r2SCAN+D3(BJ) gives neutral interstitial Pt in monoclinic PtSn$_2$TiS$_8$ in P2/m, No. 10 (supercell of 24 atoms) a D(E) averaged from about 0.4 eV below to about 0.4 eV above E$_F$ of 0.077 states/eV per atom.
PBEsol gives Sb incorporated on the Se sublattice in BaSrSe2O6 in R-3 (1 in 8) a total spin magnetic moment of the cell of 1 μB.
r2SCAN+SOC gives a trigonal Cu$_2$YAs$_2$(11$\bar{2}$0) slab in P$\bar{3}$m1, No. 164 (d$_{slab}$ = 4.0 Å) (remark: doubtful: it includes the strain energy of another functional's geometry) a surface energy per unit area of 0.86 J/m^2.
r2SCAN predicts that the (100) surface of TiVC in I-4m2 (4.1 Å film) (remark: doubtful: the gap is so narrow that the bands may be crossed or inverted) has a computed band gap E$_g$ of 0.03 eV.
PBEsol predicts that Ni at the Au position in hexagonal CuAuBa in P$\bar{6}$m2, No. 187 (1 out of 8) (remark: doubtful) has a substitution energy of 1.47 eV.
MACE-MPA-0 (machine-learned potential) predicts that tetragonal Ti6MoWFe4 in I4/mmm has a bulk modulus B of 181 GPa.
HSE06+D3(BJ) gives orthorhombic V$_3$NbSe$_8$ in Imm2, No. 44 a largest on-site spin moment of 1.667 μB.
HSE06 gives a trigonal In$_3$PAs$_2$(10$\bar{1}$0) slab in P$\bar{3}$m1, No. 164 (d$_{slab}$ = 13.7 Å) a WF of 4.59 eV.
vdW-DF2 predicts that a neutral Rh vacancy (site 4 of 4) in Ru2Rh9Pt in P4/mmm (48-atom cell, from the pure elements) (remark: doubtful: it includes the strain energy of another functional's geometry) has a defect formation enthalpy ΔH$_f$ of 0.12 eV.
vdW-DF-cx predicts that O substituting for N (site 2 of 4) in Zr2Ti4NbN7 in R-3m (14.3% O) has a D(E) averaged from about 0.4 eV below to about 0.4 eV above E$_F$ of 0.443 states/eV per atom.
MS0 gives Rb4TeSSe4 in Cm a formation energy from the elements of -0.92 eV/atom.
HSE12 gives an isolated sheet of rhombohedral MgTe in R$\bar{3}$m, No. 166 (4-layer) an ionization potential of 6.22 eV.
PBEsol predicts that Ta at the Zr position in tetragonal CoTi$_4$Zr in P4/mmm, No. 123 (1 out of 4) has a D(E) averaged from about 0.4 eV below to about 0.4 eV above E$_F$ of 1.175 states/eV per atom, a spin polarization near the Fermi level of -0.34 %, a total spin magnetic moment of the cell of 0.746 μB and a largest on-site spin moment of 0.309 μB.
r2SCAN predicts that a monoclinic SrSbS$_2$I(010) slab in P2$_1$/m, No. 11 (d$_{slab}$ = 7.9 Å) has an ionization potential of 5.17 eV.
r2SCAN+rVV10 predicts that Cr at the vanadium position (site 1 of 4) in trigonal V$_8$Ti$_3$Zr in P3m1, No. 156 (1 out of 24) has a D(E) averaged from about 0.4 eV below to about 0.4 eV above E$_F$ of 1.710 states/eV per atom.
rev-vdW-DF2 gives monoclinic Ag$_2$RuO$_2$F$_4$ in C2/m, No. 12 a volume of 14.6 Å³/atom.
HSE06 predicts that a monoclinic AlGaIrCa(001) slab in C2/m, No. 12 (d$_{slab}$ = 14.2 Å) has a computed band gap E$_g$ of 0.00 eV.
r2SCAN+rVV10 predicts that the (010) surface of Y6SbTe3S2 in C2/m (12.3 Å film) has a WF of 2.87 eV.
r2SCAN gives Ba4SrMg3Si4 in Pm a bulk modulus B of 30 GPa.
PET-OMat-S (machine-learned potential) predicts that tetragonal NiCu$_3$Ti$_{12}$ in I4/mmm, No. 139 has a formation energy from the elements of -0.10 eV/atom.
BEEF-vdW gives a neutral Pd-on-Ni antisite defect (site 2 of 7) in orthorhombic Ni$_{10}$PdCo in Imm2, No. 44 (supercell of 36 atoms) a D(E) averaged from about 0.4 eV below to about 0.4 eV above E$_F$ of 1.489 states/eV per atom, a spin polarization near the Fermi level of -71.32 %, a total spin magnetic moment of the cell of 24.47 μB and a largest on-site spin moment of 1.787 μB.
r2SCAN predicts that tetragonal CoFeTa$_4$ in I422, No. 97 has a cell parameter a of 6.043 Å, a c lattice constant of 5.052 Å, a theoretical density of 15.09 g/cm³, a mean nearest-neighbour (NN) spacing of 2.569 Å and a min. internuclear distance of 2.526 Å.
vdW-DF-C09 gives Pb2CdSe3 in Immm a volume of 26.9 Å³/atom.
HSE06 gives the (100) surface of BaNi3P2 in C2/m (6.6 Å film) (remark: doubtful: it includes the strain energy of another functional's geometry) a surface energy per unit area of 0.83 J/m^2.
r2SCAN+D3(BJ)-ATM predicts that Sn at the Al position in hexagonal AlBaBO$_3$F$_2$ in P$\bar{6}$2c, No. 190 (1 out of 6) has a total spin magnetic moment of the cell of 1 μB and a largest on-site spin moment of 0.194 μB.
r2SCAN+rVV10 gives Fe at the Sn position in stannite SnZnAg$_2$S$_4$ (1 out of 4) a total spin magnetic moment of the cell of 4.002 μB and a largest on-site spin moment of 3.566 μB.
PET-OMat-S (machine-learned potential) predicts that InGa4PN3Sb in Cm has a bulk modulus B of 75 GPa.
r2SCAN predicts that an orthorhombic SnSi$_2$Ge$_3$(110) slab in Cmc2$_1$, No. 36 (hydrogen-terminated film, 7.9 Å thick) has an ionization potential of 4.85 eV.
r2SCAN gives Cd3Zn2S2Se3 in R3m a volume of 24.9 Å³/atom.
HISS gives a monoclinic AuScBaSe$_3$(010) slab in P2$_1$/m, No. 11 (d$_{slab}$ = 6.1 Å) an ionization potential of 5.17 eV.
PET-MAD-S 1.6 (machine-learned potential) predicts that orthorhombic Al$_4$La$_3$ in Immm, No. 71 (remark: doubtful: it relaxed to a cell whose proportions differ from the given one's by over 8%) has a shear modulus (VRH average) of 20.97 GPa, a Young's modulus (Voigt–Reuss–Hill average) of 54.47 GPa, a Γ-point frequency of the computational cell's topmost phonon branch of 313.7 cm^-1, a ν$_H$ of 0.299, a longitudinal sound velocity v$_l$ (polycrystalline) of 3.985 km/s and a shear sound speed (polycrystalline) of 2.134 km/s.
optB88-vdW gives the (100) surface of AgPS in Pnma (17.7 Å film) an ionization potential of 4.64 eV.